DFT results

compound; symmetry; system; functional; maximum atomic displacement in the host lattice [angstrom]
MgSe2O5; Pbcn; neutral Mg interstitial, 32-atom cell; r2SCAN; 1.299